Computed values

When GaN:Sn (P63mc, [Sn] = 1.2×10²¹ cm⁻³, 2.78% of N sites) (without spin-orbit coupling, periodic arrangement of neutral dopant atoms, undoped bulk r2SCAN cell dimensions) is calculated with HSE06 on r²SCAN geometries (remark: not checked against measurements), the change in energy with doping of the lowest level split from the top of the valence band, for majority spin is -0.123 eV, the spectral weight, lowest split VBM level (majority spin) is 80 %, the doping-induced valence-band-edge shift ΔEv for the second-lowest split component (majority spin) is 1.801 eV and the host VBM character of the second-lowest VBM-derived majority-spin level is 10 %. When ZnO (P63mc) with Mn on 2.78% of the Zn sites (1.2×10²¹ cm⁻³) (periodic array of neutral dopants, at the undoped r2SCAN lattice, no spin-orbit coupling) is calculated with LAK on r²SCAN geometries (remark: not checked against measurements), the change in energy with doping of the lowest level split from the top of the valence band, for majority spin is -0.077 eV, the spectral weight, lowest split VBM level (majority spin) is 81 %, the doping-induced valence-band-edge shift ΔEv for the second-lowest split component (majority spin) is 0.891 eV and the host VBM character of the second-lowest VBM-derived majority-spin level is 15 %. When InN:C (P63mc, [C] = 2.0×10²¹ cm⁻³, 6.25% of In sites) (periodic charge-neutral dopants, lattice of the undoped crystal from r2SCAN, site point group m, no spin-orbit coupling) is calculated with r2SCAN (remark: not checked against measurements; the host is distorted throughout the cell), the ΔE on doping of the lowest split VBM level is -0.117 eV, the spectral weight in the lowest-energy level arising from valence band edge splitting is 11 %, the shift caused by doping in the second lowest of the levels split from the top of the valence band is 0.027 eV and the spectral weight of the second-lowest sublevel of the split valence band edge is 41 %. We ran r2SCAN on a 3C-SiC crystal (F-43m) with 3.0×10²¹ magnesium atoms per cubic centimeter incorporated on 6.25% of its carbon sites (periodic impurity array (q = 0), undoped r2SCAN latt. params., site sym. 3m, w/o SOC) (remark: not checked against measurements; another form is close in energy, and other methods may prefer it) and found that its ΔE on doping of the lowest split VBM level is -0.355 eV, its spectral weight in the lowest-energy level arising from valence band edge splitting is 38 %, its shift caused by doping in the second lowest of the levels split from the top of the valence band is -0.277 eV, its spectral weight of the second-lowest sublevel of the split valence band edge is 24 %, its doping-induced shift of the third-lowest split valence band edge level is 1.400 eV and its spectral weight of the third-lowest level into which the valence band edge splits is 9 %. When substitutionally Ce-doped MgZnO2 (Pmc21, 12.5% of Zn sites, 2.6×10²¹ cm⁻³) (ordered alloy, neutral dopants in a periodic supercell, undoped r2SCAN lattice parameters, without SOC) is calculated with HSE06 on r²SCAN geometries (remark: not checked against measurements), the change in energy with doping of the lowest level split from the top of the valence band, for majority spin is -0.514 eV, the spectral weight, lowest split VBM level (majority spin) is 10 %, the doping-induced valence-band-edge shift ΔEv for the second-lowest split component (majority spin) is -0.094 eV and the host VBM character of the second-lowest VBM-derived majority-spin level is 74 %. We ran LAK on r²SCAN geometries on InAs (F-43m) with F on 3.12% of the As sites (5.6×10²⁰ cm⁻³) (periodic array of neutral dopants, at the undoped r2SCAN+rVV10 lattice, site symmetry mm2, no spin-orbit coupling) (remark: not checked against measurements) and found that its ΔE on doping of the lowest split VBM level is -0.098 eV, its spectral weight in the lowest-energy level arising from valence band edge splitting is 57 %, its shift caused by doping in the second lowest of the levels split from the top of the valence band is -0.009 eV and its spectral weight of the second-lowest sublevel of the split valence band edge is 30 %. We ran LAK on r²SCAN geometries on Zn2SnO4 (P4122):Ge_Zn 12.5%, 3.1×10²¹ cm⁻³ (ordered array of neutral impurities, 4 nearest-neighbor O, pure host's r2SCAN lattice, local symmetry 2, spin-orbit coupling neglected) (remark: not checked against measurements; another form is close in energy, and other methods may prefer it) and found that its ΔE on doping of the lowest split VBM level is -0.056 eV, its spectral weight in the lowest-energy level arising from valence band edge splitting is 47 %, its shift caused by doping in the second lowest of the levels split from the top of the valence band is 0.016 eV and its spectral weight of the second-lowest sublevel of the split valence band edge is 43 %. We ran LAK on r²SCAN geometries on GaAs (F-43m) with F on 3.12% of the As sites (6.9×10²⁰ cm⁻³) (periodically arranged neutral dopants, cell fixed to the undoped r2SCAN one, site point group mm2, spin-orbit interaction omitted) (remark: not checked against measurements) and found that its ΔE on doping of the lowest split VBM level is -0.128 eV, its spectral weight in the lowest-energy level arising from valence band edge splitting is 56 %, its shift caused by doping in the second lowest of the levels split from the top of the valence band is 0.006 eV and its spectral weight of the second-lowest sublevel of the split valence band edge is 30 %. When P-doped ZnSe (F-43m, 6.9×10²⁰ cm⁻³, 3.12% of Se sites substituted) (without spin-orbit coupling, periodic arrangement of neutral dopant atoms, undoped bulk r2SCAN cell dimensions) is calculated with r2SCAN (remark: not checked against measurements), the ΔE on doping of the lowest split VBM level is -0.473 eV, the spectral weight in the lowest-energy level arising from valence band edge splitting is 9 %, the shift caused by doping in the second lowest of the levels split from the top of the valence band is 0.126 eV and the spectral weight of the second-lowest sublevel of the split valence band edge is 90 %. When Si (Fd-3m) with Mg on 0.781% of the Si sites (3.9×10²⁰ cm⁻³) (periodic array of neutral dopants, at the undoped r2SCAN lattice, no spin-orbit coupling) is calculated with TASK on r²SCAN geometries (remark: not checked against measurements; its carriers are neither clearly free nor bound; the valence band edge is ill-defined), the shift of the lowest minority-spin VBM-derived level upon doping is -0.204 eV, the minority-spin spectral weight of the lowest level of the split valence band edge is 59 %, the ΔE_VBM (doped − undoped, 2nd-lowest sublevel, minority spin) is 0.449 eV and the share of the valence-band-edge spectral weight in its second-lowest split component (minority spin) is 39 %.